First-principles data

Formula	Space group	Case	Theory	Remark	Charge-state transition level (-3/-4) referenced to the VBM [eV]	Charge-state transition level (-3/-4) under the CBM [eV]
MgCdSi2As4	I-4	Si vacancy, site 2d at 0 0.5 0.75	r²SCAN with HSE06 band edges	further charges may be stable	1.71	0.18